Simulation summary

(101̄)-oriented monoclinic GaFeY₂O₆ surface in No. 14 by r²SCAN+U -> E_surf 1.52 J/m2
(101̄1)-oriented β-Mg₃As₂ surface in No. 164 by DFT-r2SCAN -> E_surf 0.56 J/m2
SrY2O2 in I4/mmm, (001) surface by r²SCAN+rVV10 -> E_surf 0.69 J/m2
(100)-oriented orthorhombic GaCdSbS surface in No. 31 by DFT-r2SCAN -> E_surf 0.40 J/m2
Y4NCl5 in C2/m, (001) surface by r²SCAN+rVV10 -> E_surf 0.40 J/m2
(303̄1)-oriented hexagonal ErPm₃ surface in No. 194 by DFT-PBEsol -> E_surf 1.01 J/m2
(101̄0)-oriented hexagonal AuLuO₂ surface in No. 194 by DFT-r2SCAN -> E_surf 0.87 J/m2
(101̄)-oriented monoclinic NiPr₂ surface in No. 12 by DFT-r2SCAN -> E_surf 0.71 J/m2
(101)-oriented tetragonal Al₄V₂Sc surface in No. 139 by DFT-PBEsol -> E_surf 2.00 J/m2
(111)-oriented cubic Os₆Pa₂B surface in No. 225 by DFT-r2SCAN -> E_surf 2.62 J/m2
(100)-oriented monoclinic Ti₃Pb₂O₈ surface in No. 12 by DFT-r2SCAN -> E_surf 0.14 J/m2
(101̄)-oriented monoclinic Cu₂La₃ surface in No. 12 by DFT-r2SCAN -> E_surf 0.77 J/m2
(001)-oriented tetragonal PdZr₂Sb₃ surface in No. 115 by r²SCAN+rVV10 -> E_surf 0.98 J/m2
Cs2Te in Pnma, (001) surface by DFT-r2SCAN -> E_surf 0.18 J/m2
(311)-oriented cubic LiSiB surface in No. 216 by r²SCAN+rVV10 (remark: may be polar) -> E_surf 2.19 J/m2
LaGaBiSb in C2221, (150) surface by r²SCAN+rVV10 -> E_surf 0.79 J/m2